HSE06 on r²SCAN+rVV10 geometries gives a parallel bilayer of MoS2 in AbA BcB stacking (under a vertical pressure of 2 GPa, sites lettered from the bottom, anions in capitals) (remark: not checked against measurements) a splitting of the top two valence bands at K of 86 meV and a mean electrostatic potential at the upper layer's atoms minus the lower's of -75.7 mV.

ωB97M-V//ωB97X-D3(BJ) predicts that gaseous Zn(SMe)2 (name: bis(methanethiolato)zinc) has a Zn 4s share of the extra electron's orbital in the relaxed anion of 46 %, a S 3p share of the extra electron's orbital in the relaxed anion of 24 %, a share of the extra electron's orbital in the relaxed anion that lies outside the free atoms' occupied shells of 24 % and a root-mean-square radius of the extra electron's orbital in the relaxed anion of 2.3 Å.

RPBE gives silicon nitride (Si3N4) (P6_3/m, #176) (β-Si3N4 structure, equibiaxial tensile strain in the (11-20) plane, out-of-plane lattice relaxed) (remark: past the first instability in r2SCAN) a mean in-plane true stress (at 18% biaxial strain) of 44.9 GPa and a mean in-plane true stress (at 20% biaxial strain) of 46.0 GPa.

r²SCAN+rVV10 gives calcium-doped HfO2 in the polar Pca2_1 phase, Ca on 3.12% of cation sites with compensating V_O on 1.56% of O sites ((111) film, +2% biaxial strain, Hf31CaO63 SQS cell, homogeneous polarization switching via the tetragonal phase) (remark: the tetragonal structure is no minimum here, so the path may pass by others) a volume per cation site (at the transition state) of 33.70 Å³ and a calculated band gap (at the transition state) of 4.5 eV.

r²SCAN+rVV10 predicts that a free-standing (112) film of 7 cation layers cut from tetragonal (P42/nmc) Hf0.5Zr0.5O2 (indexed on a 3.6 × 3.6 × 5.2 Å cell, Hf and Zr in alternate planes, bare) (remark: not checked against measurements; the film left that phase as it relaxed, and what it became depends on the search) has an excess stress per face along the cell's 5.06 Å edge (positive if tensile) of -3.70 N/m, an excess stress per face perpendicular to the cell's 5.06 Å edge (positive if tensile) of 2.97 N/m and a magnitude of the shear excess stress per face along the cell's 5.06 Å edge of 0.03 N/m.

PBE0-D3(BJ)//ωB97X-D3(BJ) gives the gas-phase ion-pair formation e⁻ + Mo(cod)(CO)2 → Mo(CO)2⁻ + cod⁺ + e⁻ (cod: 1,5-cyclooctadiene) (remark: not checked against measurements) a thermochemical threshold energy at 0 K of 10.06 eV.

r²SCAN gives an O atom (bonded to 2 In and 2 Zn; 3.66 Å from the defect) at interstitial H (charge -1; as a hydroxyl; nearest metals In at 2.6 Å, In at 2.7 Å, In at 2.9 Å, Ga at 3.1 Å and In at 3.3 Å) in a-InGaZnO4 (low density, 5.53 g/cc) (remark: not checked against measurements; a learned potential made the glass; metals trap two of the electrons, and in HSE06 such forms are almost never as stable as charge +1; without the cell's charged background, about 0.2 eV higher per unit of positive charge; with the core hole its sign may differ) an initial-state O 1s binding-energy shift (relative to its element's mean in the defect-free film) of -0.28 eV and an initial-state O 1s binding-energy shift (relative to the same atom without the defect) of -0.20 eV.

PBEsol gives an isolated Ru adatom on Ru(0001) with 0.25 ML of Ge substituted into the surface layer (remark: not checked against measurements; the added element's arrangement is assumed) a hopping diffusion barrier in the easiest direction of 0.572 eV and a barrier for exchange with a surface atom of 0.740 eV.

PBEsol ΔSCF on r²SCAN+rVV10 geometries predicts that a Hf atom (in C10H25HfN2O; bonded to O and 2 N, and to 2 O of the surface) of the adsorbed product of the step O-Hf(NEtMe)3* + tBuOH → O-Hf(NEtMe)2(OtBu)* + HNEtMe (earlier: Hf(NEtMe)4 binds at O-H and loses NEtMe as HNEtMe) on α-cristobalite SiO2 (101) with silanol number α_OH = 4.9 nm⁻² (single silanols) (at a coverage of 0.61/nm²) (remark: not checked against measurements; the product may have lower forms; less sure for a transition metal in a compound) has a core-level Hf 4f7/2 binding-energy shift (relative to Hf bonded to 4 N in gaseous Hf(NEtMe)4) of 0.93 eV.

r²SCAN+rVV10 gives pivalic acid adsorbed on bare Mo(110) (1.12 nm² cell) a change in the cell's dipole moment on adsorption (positive if its positive end points outward) of 0.49 e Å, a change in work function on adsorption of -0.81 eV, a zero-point correction to the adsorption energy of -0.05 eV and a harmonic entropy of adsorption (250 °C, 1 bar) of -201 J/(mol K).

HISS predicts that oxygen vacancy with incorporated sulfur near the interface of amorphous SiO2 on amorphous InGaZnO4, model 2 (d_int = 1.2 Å (in a-InGaZnO4, from interface #1)) (remark: one site in one model; a metastable level in HSE06; includes a wider rearrangement of the stack; the same calculation in HSE06 missed its lab check) has a transition level above valence band of amorphous InGaZnO4 (+1/0) of 1.08 eV.

B2GP-PLYP-D3(BJ)//ωB97X-D3(BJ) gives the gas-phase dissociative electron attachment e⁻ + InMe3(CO) → InMe3⁻ + CO (remark: not checked against measurements) a thermochemical threshold energy at 0 K of -0.01 eV.